Calculated properties

compound  system  method  remark  result
adsorbed Si3H8 splitting into adsorbed SiH3SiH2 and SiH3 on Ni/Si-terminated NiSi(111) predosed with 0.6 iPr-dad per nm²  1.54 nm² cell, iPr-dad: 1,4-diisopropyl-1,4-diazabutadiene  harmonic transition-state theory on RPBE//rev-vdW-DF2  a lower path, on which other bonds change too, may exist  log10 of the reverse rate constant in s⁻¹ at 300 °C, per site at unit coverages -8.1; log10 of the reactive uptake coefficient at 300 °C, excluding site blocking by the layer -15.9
the reaction SiF2N(CH3)2* → SiFN(CH3)2* + F* on Si/Ti-terminated C54-TiSi2(131) (axes a < b < c)  -  r2SCAN+rVV10//rev-vdW-DF2  not checked against measurements  ΔE of reaction with adsorbates at infinite separation -0.37 eV